perovskite polymorph of BaTiO₃, (111) layer biaxially strained by -2%, R3m space group, pseudocubic axes a, b, c sorted from shortest to longest / PBEsol on r²SCAN+rVV10 geometries (remark: not checked against measurements) / mean Born effective charge of Ba along a 2.80 e / mean Born effective charge of Ba along b 2.80 e / mean Born effective charge of Ba along c 2.80 e / mean Born effective charge of Ti along a 6.53 e / mean Born effective charge of Ti along b 6.53 e / mean Born effective charge of Ti along c 6.54 e
Ba-alloyed SrTiO₃ perovskite with 3 Ba on the Sr sublattice per 4 formula units, lowest arrangement found, (001) film at +2% biaxial strain, space group Pmm2, pseudocubic axes a ≤ b / PBEsol on r²SCAN+rVV10 geometries (remark: not checked against measurements; for one orientation of the dopants) / mean Born effective charge of Ba along a 2.82 e / mean Born effective charge of Ba along b 2.82 e / mean Born effective charge of Ba along c 2.72 e / mean Born effective charge of Sr along a 2.64 e / mean Born effective charge of Sr along b 2.64 e / mean Born effective charge of Sr along c 2.57 e
Ba-alloyed SrTiO₃ perovskite with 7 Ba on the Sr sublattice per 8 formula units, single SQS cell, stress σ = 0, SG R3m, pseudocubic setting with a ≤ b ≤ c / PBEsol on r²SCAN+rVV10 geometries (remark: not checked against measurements) / mean Born effective charge of Ba along a 2.79 e / mean Born effective charge of Ba along b 2.79 e / mean Born effective charge of Ba along c 2.79 e / mean Born effective charge of Sr along a 2.61 e / mean Born effective charge of Sr along b 2.61 e / mean Born effective charge of Sr along c 2.61 e
Ba-alloyed SrTiO₃ perovskite with 1 Ba on the Sr sublattice per 4 formula units, (111) film at 0% biaxial strain, space group Pm, pseudocubic axes a ≤ b ≤ c / PBEsol on r²SCAN+rVV10 geometries (remark: not checked against measurements; for one orientation of the dopants) / mean Born effective charge of Ba along a 2.73 e / mean Born effective charge of Ba along b 2.76 e / mean Born effective charge of Ba along c 2.76 e / mean Born effective charge of Sr along a 2.57 e / mean Born effective charge of Sr along b 2.57 e / mean Born effective charge of Sr along c 2.57 e